Simulation summary

crystal; system; theory; remark; result
isolated neutral Re–Ir diatomic system; lowest electronic state found, head-on collision, by centre-of-mass energy; scalar-relativistic Hartree-Fock; not checked against measurements; "minimum approach distance at an energy of 300 eV 0.998 Å; minimum approach distance at an energy of 1000 eV 0.769 Å; minimum approach distance at an energy of 3000 eV 0.584 Å"
isolated neutral Ti–Re diatomic system; lowest electronic state found, head-on collision, by centre-of-mass energy; scalar-relativistic CCSD(T); "not checked against measurements; lacks spin-orbit coupling, which matters here; a point of its curve is missing"; "minimum approach distance at an energy of 1 eV 1.583 Å; minimum approach distance at an energy of 3 eV 1.531 Å"
an isolated pair of neutral La and Re atoms; lowest electronic state found, head-on collision, by centre-of-mass energy; scalar-relativistic Hartree-Fock; not checked against measurements; "minimum approach distance at an energy of 1000 eV 0.765 Å; minimum approach distance at an energy of 3000 eV 0.564 Å"